- monoclinic HfO2 (P21/c, monoclinic), complex of an oxygen-site vacancy and a tungsten dopant on a hafnium site, charge 0, spin 1, on the O site with 4 Hf at a mean 2.20 Å, about C1 symmetry, nucleus: Hf with 7 O at 2.04 to 2.27 Å, 3.33 Å from the atom with the most spin: r2SCAN on HSE06 geometries (remark: hardly checked against measurements for such a metal; the isotropic part lacks core polarization) isotropic ¹⁷⁷Hf hyperfine coupling a 5.98 MHz, axial ¹⁷⁷Hf hyperfine coupling b (A∥ = a + 2b) 0.25 MHz